## AgPdMoO5 (C2/c)
r2SCAN results
D(EF): 0.27 per eV per atom

## Gd2Sc2Ge2O (I4/mmm)
r2SCAN results
D(EF): 0.27 per eV per atom

## KCeCuCl6 (C2/c)
r2SCAN+rVV10 results
D(EF): 1.08 per eV per atom

## Y16Mg3Pd4Al (R3m)
r2SCAN results
D(EF): 0.92 per eV per atom

## Sc6Zn2Ga (Immm)
r2SCAN results
D(EF): 0.83 per eV per atom

## TaSeS (P-3m1)
r2SCAN+rVV10 results
D(EF): 0.45 per eV per atom

## TaNiB3 (Cmcm)
r2SCAN results
D(EF): 0.39 per eV per atom

## La6Bi2ON (Fm-3m)
r2SCAN+rVV10 results
D(EF): 0.89 per eV per atom

## Hf2Te3 (P2_1/m)
r2SCAN+rVV10 results
D(EF): 0.20 per eV per atom

## YMg3Pd2 (P6/mmm)
r2SCAN results
D(EF): 0.51 per eV per atom

## Hf3AlB4 (Pmmm)
r2SCAN results
D(EF): 0.26 per eV per atom

## ordered Hf0.5Zr0.5Ge2 (Amm2)
r2SCAN results
D(EF): 0.27 per eV per atom

## CaPtAu2 (P4/mmm)
r2SCAN results
D(EF): 0.16 per eV per atom

## Sr2MgPt2In3 (Cm)
r2SCAN results
D(EF): 0.40 per eV per atom

## SrCuTe2Se4 (I-42m)
r2SCAN+rVV10 results
D(EF): 0.42 per eV per atom

## LaCuAsP (Imm2)
r2SCAN results
D(EF): 0.20 per eV per atom

## CaLa3Pd8 (R3m)
r2SCAN results
D(EF): 0.45 per eV per atom

## Ba2PdGa3Sn4 (P-4m2)
r2SCAN results
D(EF): 0.40 per eV per atom

## Ti2MoIr (Fm-3m)
r2SCAN results
D(EF): 0.94 per eV per atom

## Co3Ni3Si2 (R3m)
r2SCAN results
D(EF): 0.87 per eV per atom

## SrLa3V4O16 (P-4m2)
r2SCAN results
D(EF): 0.39 per eV per atom

## Hf5Te4 (I4/m)
r2SCAN results
D(EF): 0.58 per eV per atom

## YScO2 (R-3m)
r2SCAN results
D(EF): 0.16 per eV per atom

## La2Ru2Ga3 (P-1)
r2SCAN results
D(EF): 0.48 per eV per atom